With r2SCAN+rVV10, we obtain for interstitial N at the coincidence interface of Si-terminated CoSi2(111) with two sheets of graphene (one solute atom per 1.10 nm², matched at 3:7 surface cells, rotated by 10.9°, graphene strained by 0.1% and 0.1%) (remark: not checked against measurements; an idealized interface, with no sites tried inside the graphene) a free-surface segregation energy from an interstitial site in bulk CoSi2 (negative if bound) (solute on the graphene fracture surface) of 2.86 eV.
Calculations on interstitial F at the Si-terminated CoSi2(111)/Ti(0001) coincidence interface (one solute atom per 0.86 nm², matched at 7:12 surface cells, rotated by 10.9°, Ti strained by -2.2% and -2.2%) with DFT (r2SCAN) (remark: not checked against measurements; an idealized interface, with no sites tried inside the Ti; the partner has distorted; the fracture surfaces are metastable; the host has moments that may be an artifact; the interface was relaxed in a higher electronic state; the conductor would break within itself first) yield an E_seg,FS (interstitial site in bulk CoSi2, solute on the CoSi2 fracture surface, negative if favourable) of -4.37 eV.